With r2SCAN+rVV10 + transition-state theory with a kT/h prefactor, we obtain for a regular Si-N bond near the interface of Si3N4 on the polar faces of GaN (1.1 Å into the amorphous Si3N4 from interface 2, the N face, (000-1), of GaN against Si3N4, total charge 0, reaction: Si-N + H2 → Si-H + H-N) (remark: one path at one site in one model; the bonds that change differ from those named; not checked against measurements) a log10 of the ZPE-corrected forward rate constant in s⁻¹ at 125 °C of -18.4, a log10 of the ZPE-corrected forward rate constant in s⁻¹ at 400 °C of -5.4, a log10 of the backward rate constant in s⁻¹, including ZPE correction, at 125 °C of -14.0 and a log10 of the backward rate constant in s⁻¹, including ZPE correction, at 400 °C of -2.8.
With rev-vdW-DF2//r2SCAN+rVV10, we obtain for the reaction In* + 3 F* + 3 Hhfac(g) → In vacancy + In(hfac)3(g) + 3 HF(g) at a top In atom (originally bonded to 6 F) on (01-12) surface of InF3 (1.17 nm² cell) (remark: r2SCAN+rVV10 missed its lab check on which materials etch) a net reaction energy per atom removed of 2.71 eV.
Calculations on La7Os4C9 (C2/m) (r2SCAN structure, axes b < c < a) with r2SCAN yield an average Fermi velocity of 1.98 ×10⁵ m/s.
Calculations on a freestanding (001)-oriented ZrO2 thin film 3 cation layers thick, cut from the ferroelectric orthorhombic Pca2_1 phase (polar axis c, with 2 H2O taken up on each face and 1 × (H⁺ taken off on the positive face and H⁺ added on the negative face) per 27 Å² cell) with HSE06 on r2SCAN+rVV10 geometries (remark: not checked against measurements; sensitive to the arrangement of H; the k-mesh can miss a band edge) yield an E_vac − E_CBM(bulk) at the positive polar face of 1.40 eV and a bulk-referenced electron affinity (negative polarization face) of 1.02 eV.
Calculations on the reaction Sc* + pyridine(g) → Sc(py)* (py = pyridine) at a top Sc atom (originally bonded to 5 F) on ScF3(100) at its fivefold site (1.62 nm² cell) with HSE06-D3(BJ)//r2SCAN+rVV10 (remark: not checked against measurements) yield a reaction energy of the ligand's uptake of -1.81 eV.
Calculations on a near-interface N dangling bond back-bonded to two Ga and one Al for Si3N4 on polar Al0.25Ga0.75N faces (1.0 Å into the Al0.25Ga0.75N from interface 2, the N face, (000-1), of Al0.25Ga0.75N against Si3N4) with TASK (remark: one site in one model; the defect moves or rebonds away from this site; the same calculation in HSE06 failed its lab check on Si and SiC) yield a +1/-1 CTL relative to the Al0.25Ga0.75N VBM of 1.04 eV.
Calculations on the gas-phase reaction ReCp(C2H4)(CO)2 → ReCp(C2H4)(CO) + CO with ωB97M(2)//PBE0-D3(BJ) (remark: not checked against measurements) yield a bond dissociation enthalpy (BDE) at 298 K of 247.4 kJ mol⁻¹.
Calculations on the aqueous conversion of [Ti(HCO3)(OH)3(H2O)2] (distorted octahedral, singlet, ligand bound by 1 O, protonated at O) to [Ti(CO3)(OH)2(H2O)2] (octahedral, singlet, ligand bound by 2 O) (balanced by liquid water; ligand, in any protonation state: carbonate) with PBE0-D3(BJ)/SMD//B3LYP-D4 with no outer waters (remark: not checked against measurements) yield a standard ΔG at 25 °C of -4.3 kJ mol⁻¹.